First-principles data

Calculations on an In atom (neighbours O at 2.06, 2.13, 2.28, 2.32 and 2.48 Å; H at 1.80 Å; nearest metal Ga at 3.01 Å; 1.8 Å from the defect) at interstitial H (charge -1; as H on metal; nearest metals In at 1.8 Å, Zn at 2.7 Å, Zn at 2.7 Å, Ga at 2.9 Å and Ga at 3.3 Å) in low-density a-InGaZnO4 model with ρ = 5.24 g·cm⁻³ with DFT-r2SCAN (remark: not checked against measurements; a learned potential made the glass; usually not the lowest form at this charge; without the cell's charged background, about 0.2 eV higher per unit of positive charge; with the core hole its sign may differ) yield an initial-state In 1s binding energy relative to the average for indium in the defect-free film of -0.32 eV and a ΔEB(In 1s, initial state) with respect to the same site in the defect-free cell of -0.62 eV.
Calculations on an In atom (bonded to 4 O; to 5 O without the defect; 2.79 Å from the defect) at an O vacancy (charge +2; the missing O was bonded to 3 In and 1 Zn; nearest metals Zn at 2.1 Å, In at 2.2 Å, In at 2.8 Å, In at 2.9 Å and Ga at 3.1 Å) in amorphous mixed oxide of indium, gallium and zinc in the atomic proportions 2:1:1 with DFT-r2SCAN (remark: not checked against measurements; a learned potential made the glass; includes a lasting rearrangement of the glass; without the cell's charged background, about 0.2 eV higher per unit of positive charge; with the core hole its sign may differ) yield an initial-state In 1s binding energy relative to the average for indium in the defect-free film of 0.27 eV and a ΔEB(In 1s, initial state) with respect to the same site in the defect-free cell of 0.06 eV.
With DFT-r2SCAN, we obtain for an In atom (with a share of the trapped electrons; neighbours O at 2.12, 2.12, 2.14 and 2.20 Å; nearest metal In at 3.04 Å; 2.75 Å from the defect) at interstitial H (charge -1; as a hydroxyl; nearest metals In at 2.6 Å, In at 2.7 Å, In at 2.8 Å, In at 2.9 Å and In at 2.9 Å) in amorphous form of In2O3 (remark: not checked against measurements; a learned potential made the glass; it may ionize in a larger cell; metals trap two of the electrons, and in HSE06 such forms are almost never as stable as charge +1; includes a lasting rearrangement of the glass; without the cell's charged background, about 0.2 eV higher per unit of positive charge; with the core hole its sign may differ) an initial-state In 1s binding energy relative to the average for indium in the defect-free film of 0.21 eV and a ΔEB(In 1s, initial state) with respect to the same site in the defect-free cell of 0.06 eV.
With DFT-r2SCAN, we obtain for an In atom (with a share of the trapped electrons; neighbours O at 2.06, 2.20, 2.43 and 2.46 Å; nearest metal Zn at 2.79 Å; 1.67 Å from the defect) at an O vacancy (charge 0; the missing O was bonded to 1 In and 3 Zn; nearest metals In at 1.7 Å, Zn at 1.7 Å, Zn at 1.7 Å, Zn at 2.6 Å and Zn at 3.3 Å) in In-Zn-O in the amorphous phase (In:Zn at. ratio 1:1) (remark: not checked against measurements; a learned potential made the glass; with the core hole its sign may differ) an initial-state In 1s binding energy relative to the average for indium in the defect-free film of 0.49 eV and a ΔEB(In 1s, initial state) with respect to the same site in the defect-free cell of 0.34 eV.
With DFT-r2SCAN, we obtain for an In atom (with a share of the trapped electrons; neighbours O at 2.06, 2.10 and 2.16 Å; nearest metal In at 2.90 Å; 3.69 Å from the defect) at an O vacancy holding one H (charge -1; as H on metal; the missing O was bonded to 4 In; nearest metals In at 1.8 Å, In at 2.0 Å, In at 2.6 Å, In at 2.8 Å and In at 3.4 Å) in amorphous mixed oxide of indium, gallium and zinc in the atomic proportions 4:1:1 (remark: not checked against measurements; a learned potential made the glass; it may ionize in a larger cell; metals trap two of the electrons, and in HSE06 such forms are almost never as stable as charge +1; without the cell's charged background, about 0.2 eV higher per unit of positive charge; with the core hole its sign may differ) an initial-state In 1s binding energy relative to the average for indium in the defect-free film of 0.15 eV and a ΔEB(In 1s, initial state) with respect to the same site in the defect-free cell of 0.77 eV.
Calculations on an In atom (bonded to 6 O; to 7 O without the defect; 2.60 Å from the defect) at interstitial H (charge +1; as a hydroxyl; nearest metals In at 2.5 Å, In at 2.6 Å, In at 2.7 Å, In at 2.9 Å and In at 3.1 Å) in amorphous mixed oxide of indium, gallium and zinc in the atomic proportions 10:1:1 with DFT-r2SCAN (remark: not checked against measurements; a learned potential made the glass; includes a lasting rearrangement of the glass; without the cell's charged background, about 0.2 eV higher per unit of positive charge; with the core hole its sign may differ) yield an initial-state In 1s binding energy relative to the average for indium in the defect-free film of 0.50 eV and a ΔEB(In 1s, initial state) with respect to the same site in the defect-free cell of 0.06 eV.
With DFT-r2SCAN, we obtain for an In atom (bonded to 5 O; to 6 O without the defect; 3.51 Å from the defect) at an O vacancy holding two H (charge 0; as two H on metals; the missing O was bonded to 1 In, 1 Ga and 1 Zn; nearest metals Zn at 1.9 Å, Ga at 1.9 Å, In at 2.3 Å, Zn at 3.4 Å and Zn at 3.5 Å) in amorphous In-Ga-Zn oxide (In:Ga:Zn = 5:1:6) (remark: not checked against measurements; a learned potential made the glass; with the core hole its sign may differ) an initial-state In 1s binding energy relative to the average for indium in the defect-free film of -0.12 eV and a ΔEB(In 1s, initial state) with respect to the same site in the defect-free cell of -0.13 eV.
With DFT-r2SCAN, we obtain for an In atom (bonded to 6 O; 3.13 Å from the defect) at interstitial H (charge -1; as a hydroxyl; nearest metals Zn at 2.3 Å, Zn at 2.3 Å, Zn at 2.5 Å, In at 2.7 Å and In at 3.1 Å) in amorphous mixed oxide of indium, gallium and zinc in the atomic proportions 4:2:3 (remark: not checked against measurements; a learned potential made the glass; it may ionize in a larger cell; metals trap two of the electrons, and in HSE06 such forms are almost never as stable as charge +1; without the cell's charged background, about 0.2 eV higher per unit of positive charge; with the core hole its sign may differ) an initial-state In 1s binding energy relative to the average for indium in the defect-free film of -0.95 eV and a ΔEB(In 1s, initial state) with respect to the same site in the defect-free cell of -0.64 eV.